* tetragonal Ti₄Y₄Si₃Ge in I4mm: DFT (LDA) density of states within about 0.4 eV of the Fermi level 1.117 states/eV per atom
* rhombohedral Al₃ZnSc₂ in R3̄m: HISS calculated band gap 0.00 eV
* orthorhombic ZnSrOTe in Cmc2₁: DFT-PBEsol volume 23.1 Å³/atom
* tetragonal InNb₂ in I4/mmm: DFT-HSE06 density of states within about 0.2 eV of the Fermi level 0.535 states/eV per atom, mean Fermi velocity 4.879 10⁵ m/s
* orthorhombic Mo₂WTaAs₄ in Amm2: TPSS (remark: doubtful: it includes the strain energy of another functional's geometry) energy of formation -0.21 eV/atom
* tetragonal CdCa₂Se₂F₂ in P4̄m2: mTASK mean electron mass 0.41 m_e
* cubic GaNiFeMn in F4̄3m: DFT-HSE06 (remark: doubtful) lowest optical phonon at the zone centre (negative if imaginary) -206.0 cm⁻¹
* triclinic InLiNa₂Br₂Cl₄ in P1, -1.6% uniaxial strain along [100]: DFT-PBEsol lowest optical phonon at the zone centre (negative if imaginary) 50.20 cm⁻¹, mean electronic relative permittivity 2.914, long-wavelength refractive index (mean over directions) 1.707